Task: estimate the DFT (PBE) result for cubic LaAlO3 (Pm-3m, cubic) (under biaxial strain of -1% in the (001) plane).
Answer: crystal density 6.491 g cm⁻³, average distance from each atom to its closest neighbor 2.050 angstrom, minimum first-shell distance around O 1.887 angstrom, first-shell O bond distance (max.) 1.921 angstrom and strain perpendicular to the (001) plane 0.766 %
Experimentally, unstrained LaAlO3 (pseudocubic perovskite, R-3c) has a density of 6.51 g/cm³ (single crystal, 298 K).

Task: estimate the DFT (PBEsol) result for CsCl-type CuTi.
Answer: crystal density 6.613 g cm⁻³, average distance from each atom to its closest neighbor 2.629 angstrom, a 3.036 angstrom and ⟨dNN⟩ (Ti site, 8-fold coordination) 2.629 angstrom
Experimentally, CuTi (amorphous) has a density of 6.25 g/cm³.

Q: What does DFT (PBEsol) give for tetragonal NiMo (P4/mmm, tetragonal)?
A: The crystal density is 10.11 g cm⁻³, the average distance from each atom to its closest neighbor is 2.600 angstrom, the a is 2.600 angstrom, the c is 3.759 angstrom and the ⟨dNN⟩ (Mo site, 12-fold coordination) is 2.619 angstrom.

Q: What does DFT (PBEsol) give for cubic CaCl2 (Fm-3m, cubic)?
A: The crystal density is 2.529 g cm⁻³, the average distance from each atom to its closest neighbor is 2.871 angstrom, the a is 6.631 angstrom and the ⟨dNN⟩ (Ca site, 8-fold coordination) is 2.871 angstrom.
Measurements on CaCl2 (hydrophilite, Pnnm) find a density of 2.15 g/cm³.

Task: estimate the DFT (PBEsol) result for cubic TiSi (F-43m, cubic).
Answer: crystal density 2.695 g cm⁻³, average distance from each atom to its closest neighbor 2.477 angstrom, a 5.721 angstrom and shortest Ti nearest-neighbor distance 2.477 angstrom
In the lab, TiSi (Pnma) shows a density of 4.21 g/cm³ (X-ray).

Task: estimate the DFT (PBEsol) result for LaPb3 (Pm-3m).
Answer: crystal density 10.87 g cm⁻³, average distance from each atom to its closest neighbor 3.451 angstrom, a 4.880 angstrom and ⟨dNN⟩ (La site, 12-fold coordination) 3.451 angstrom
When it is measured, a = 4.89 Å (L1_2).

Q: What does rev-vdW-DF2 give for tetragonal CdSnGe2O4 (I4mm, tetragonal)?
A: The crystal density is 5.806 g cm⁻³, the average distance from each atom to its closest neighbor is 2.095 angstrom, the a is 3.716 angstrom, the c is 18.25 angstrom and the ⟨dNN⟩ (Cd site, 4-fold coordination) is 2.242 angstrom.

Q: What does DFT (PBE) give for rhombohedral ordered Sn0.5Ge0.5Se (R-3m, rhombohedral)?
A: The crystal density is 5.785 g cm⁻³, the average distance from each atom to its closest neighbor is 2.893 angstrom, the a is 4.133 angstrom, the c is 20.33 angstrom and the ⟨dNN⟩ (Se site, 6-fold coordination) is 2.928 angstrom.

Task: estimate the DFT (PBEsol) result for LuPtBi (P-43m).
Answer: crystal density 12.87 g cm⁻³, average distance from each atom to its closest neighbor 2.848 angstrom and a 6.686 angstrom

Q: What does DFT (PBEsol) give for rhombohedral ordered Mg0.5Zn0.5Te (R3m, rhombohedral)?
A: The crystal density is 4.682 g cm⁻³, the average distance from each atom to its closest neighbor is 2.681 angstrom, the a is 4.405 angstrom, the c is 43.67 angstrom and the ⟨dNN⟩ (Te site, 4-fold coordination) is 2.710 angstrom.

Q: What does rev-vdW-DF2 give for hexagonal MoPF (P-6m2, hexagonal)?
A: The crystal density is 5.423 g cm⁻³, the average distance from each atom to its closest neighbor is 2.382 angstrom, the a is 2.845 angstrom, the c is 12.75 angstrom and the avg. 1NN shell distance (Mo site) is 2.536 angstrom.

Task: estimate the DFT (PBE) result for GeHf2N4 (P21/m).
Answer: crystal density 7.645 g cm⁻³, average distance from each atom to its closest neighbor 1.965 angstrom, a 8.025 angstrom, length of lattice vector b 3.396 angstrom, c 8.702 angstrom and lattice angle β of the conventional cell 117.2 °